Within r²SCAN, Al2FeTi (space group F-43m) is found to have a shortest Fe–Al bond length of 2.61 Å, a shortest Ti–Al bond length of 2.61 Å and a shortest Ti–Fe bond length of 2.61 Å. Within r²SCAN, BaCuS2O8 (space group P-1) is found to have an elastic constant C44 of 29.5 GPa, an elastic constant C55 of 37.8 GPa, an elastic constant C66 of 37.7 GPa, an elastic constant C14 of -13.8 GPa, an elastic constant C15 of -2.3 GPa and an elastic constant C16 of 4.0 GPa. Rh4InS8 (space group F-43m) was studied in r²SCAN, where its electric field gradient (EFG) Vzz at indium nuclei equals 0.00 ×10²¹ V/m², its electric field gradient (EFG) Vzz at rhodium nuclei equals -3.61 ×10²¹ V/m² and its asymmetry parameter of the electric field gradient at Rh equals 0.00. α-ruthenium tetraphosphide was studied in r²SCAN, where its b-axis electron effective mass equals 0.50 m_0, its me* at 4° from a equals 0.64 m_0 and its electron mass 4° off the ab-plane normal equals 2.5 m_0. The 57Fe Mössbauer spectrum of C24H40FeN2O4 (space group P-1) was studied in r²SCAN+rVV10, where its δIS (Fe, rel. to α-Fe) equals 0.39 mm/s, its Fe quadrupole splitting equals 1.88 mm/s, its electric field gradient (EFG) Vzz at iron nuclei equals 11.2 ×10²¹ V/m² and its asymmetry parameter of the electric field gradient at Fe equals 0.24. Rh3CuSr2O8 (space group Cm) was studied in r²SCAN shifted to the HSE06 gap, where its long-wavelength limit of the optical refractive index n∞ equals 3.03, its high-frequency relative permittivity equals 9.18, its refractive index at 589 nm equals 1.95, its birefringence in the long-wavelength limit equals 0.947, its Δn(589 nm) equals 0.788 and its direct absorption edge (α = 1 μm⁻¹) equals 1.01 eV. Within r²SCAN, TiMg2GeN4 (space group Pmn2_1) is found to have a hole eff. mass (c direction) of 1.2 m_0, a hole effective mass along the a axis of 1.9 m_0 and a m*h,b of 2.7 m_0. MnSrCsCl6 (space group C2) was studied in r²SCAN+U+rVV10, where its electron effective mass m* equals 11.00 m_0. Ta7InO19 (space group P-6c2) was studied in HSE06, where its computed minimum direct energy gap equals 3.65 eV, its computed Eg^SOC equals 3.57 eV and its computed smallest same-k valence-to-conduction gap with SOC equals 3.57 eV. β-BaZrP2O8 was studied in r²SCAN shifted to the HSE06 gap, where its direct absorption edge (α = 1 μm⁻¹) equals 5.76 eV, its computed onset energy in excess of the band gap Eg equals 0.08 eV, its direct absorption edge (α = 10 μm⁻¹) equals 6.24 eV, its direct optical absorption coefficient α at λ = 589 nm equals 0.00 per μm and its photovoltaic efficiency limit of a 0.5 μm film from direct optical transitions equals 0.0 %. Within r²SCAN+rVV10, Ac2GeCl2 (space group P-3m1) is found to have an electron effective mass m* of 0.40 m_0. Within r²SCAN, RbHTeOF4 (space group C2/c) is found to have a density-of-states mass of conduction electrons of 2.2 m_0, a Nc at 300 K of 8.2e+19 cm⁻³, a CB1–CB2 separation of 0.00 eV, a mh* of 4.3 m_0, a hole DOS effective mass of 9.3 m_0 and a Nv at 300 K of 7.1e+20 cm⁻³.